Task: estimate the r2SCAN meta-GGA result for Ni5SnGe [P4/mmm].
Answer: resistivity–mean free path product along the worst axis 30.7 ×10⁻¹⁶ Ω m²

Q: What does r2SCAN meta-GGA give for SrCaMg2Ag4 [R-3m]?
A: The Sr 4d projected DOS at the Fermi level (states/eV per Sr atom) is 0.67, the Ca 3d projected DOS at the Fermi level (states/eV per Ca atom) is 0.49 and the Ag 4d projected DOS at the Fermi level (states/eV per Ag atom) is 0.027.

Q: What does r2SCAN+U give for monoclinic BiMnF$_{5}$ [C2/c]?
A: The F 2p orbital occupancy per atom is 5.7 and the DOS-weighted average of E − E$_{VBM}$ over occupied F 2p states is -4.12 eV.

Task: estimate the r2SCAN meta-GGA result for monoclinic SrAuSi$_{2}$ [P2$_{1}$/m].
Answer: heat of formation -0.48 eV per atom

Q: What does r2SCAN meta-GGA give for hexagonal Hf$_{4}$GeC$_{2}$Bi [P-6m2]?
A: The Hf 5d orbital occupancy per atom is 3.0, the Ge 4s orbital occupancy per atom is 1.4, the barycentre of the filled part of the Ge 4s band referenced to the Fermi energy is -8.76 eV, the Ge 4p orbital occupancy per atom is 2.9, the barycentre of the filled part of the Ge 4p band referenced to the Fermi energy is -2.87 eV and the C 2p orbital occupancy per atom is 3.3.

Task: estimate the r2SCAN+U result for PbCu2(SeO3)3 [P-1].
Answer: Se–O nearest-neighbor distance 1.69 angstrom, Cu–O nearest-neighbor distance 1.93 angstrom and Pb–O nearest-neighbor distance 2.42 angstrom

Q: What does r2SCAN meta-GGA give for BaNi2In5 [Immm]?
A: The λ at the reflectance dip is 570 nm and the reflectance at the dip minimum is 50 %.

Task: estimate the r2SCAN meta-GGA result for tetragonal Ca$_{2}$Pd$_{4}$ZnSn$_{3}$ [P-4m2].
Answer: reflectance at 450 nm 51 %, reflectance at 550 nm 61 %, reflectance at 633 nm 69 % and reflectance at 650 nm 70 %